DFT results

AlH(CH3)2I(ads) → Al(CH3)2I(ads) + H(ads) on Al-terminated Al3Ti(110) by harmonic transition-state theory on RPBE//rev-vdW-DF2 (remark: an adsorbate has partly split) → log10 of the backward rate constant in s⁻¹ (300 °C, per site at unit coverages) 12.2
AlHF2* → AlF2* + H* on Mo(110) by harmonic transition-state theory on r2SCAN+rVV10//rev-vdW-DF2 (remark: the same calculation in rev-vdW-DF2 missed its lab check on barriers) → log10 of the backward rate constant in s⁻¹ (300 °C, per site at unit coverages) 12.9, log10 of the reaction probability per collision from the gas (300 °C) 0.0
scission of CH3C(O)CHC(CH2)O* into CH3C(O)CHCCH2* and O* on the (011) face of PtSi terminated by Si (axes b < a < c) by harmonic transition-state theory on optB88-vdW//rev-vdW-DF2 (remark: the same calculation in rev-vdW-DF2 missed its lab check on barriers; the surface itself rearranges) → log10 of the backward rate constant in s⁻¹ (300 °C, per site at unit coverages) 2.1
decomposition AlH2F* → AlH2* + F* over Al-terminated γ-TiAl(110) by harmonic transition-state theory on rev-vdW-DF2 (remark: this method missed its lab check on barriers) → log10 of the backward rate constant in s⁻¹ (300 °C, per site at unit coverages) 11.8, log10 of the reaction probability per collision from the gas (300 °C) 0.0
dissociation of adsorbed Si3H8 into adsorbed SiH3SiHSiH3 and an adsorbed H atom on Si-terminated MnP-type RhSi(011) (axes b < a < c) by harmonic transition-state theory on optB88-vdW//rev-vdW-DF2 (remark: the same calculation in rev-vdW-DF2 missed its lab check on barriers; an adsorbate has partly split; it probably has a faster way to split) → log10 of the backward rate constant in s⁻¹ (300 °C, per site at unit coverages) 0.2
NH3* + Cl* → NH2* + HCl* on Al-terminated θ-CuAl2(001) by harmonic transition-state theory on r2SCAN+rVV10//rev-vdW-DF2 (remark: the same calculation in rev-vdW-DF2 missed its lab check on barriers) → log10 of the backward rate constant in s⁻¹ (300 °C, per site at unit coverages) 5.0
the reaction HCl* → Cl* + H* on Si/Ti-terminated C54-TiSi2(131) (axes a < b < c) by harmonic transition-state theory on optB88-vdW//rev-vdW-DF2 (remark: the same calculation in rev-vdW-DF2 missed its lab check on barriers; probably too high; no saddle, as the path falls straight to the products; a reactant or product has no intact minimum) → log10 of the backward rate constant in s⁻¹ (300 °C, per site at unit coverages) -0.1
reaction hfac* + HI* → Hhfac* + I* on Ru(0001), Hhfac: hexafluoroacetylacetone (enol), hfac: hexafluoroacetylacetonate by harmonic transition-state theory on optB88-vdW//rev-vdW-DF2 (remark: the same calculation in rev-vdW-DF2 missed its lab check on barriers) → log10 of the backward rate constant in s⁻¹ (300 °C, per site at unit coverages) -1.1